HSE06 run on m-HfO₂, Lu–Ti defect pair (Lu_Hf–Ti_Hf), lowest-energy structure taken separately for each charge (remark: not checked against measurements) finished: lowest principal value of the elastic dipole (positive if it expands the crystal) (charge -1, Fermi level at the valence band top) = -3.9 eV, middle principal value of the elastic dipole (positive if it expands the crystal) (charge -1, Fermi level at the valence band top) = 0.6 eV, highest principal value of the elastic dipole (positive if it expands the crystal) (charge -1, Fermi level at the valence band top) = 5.1 eV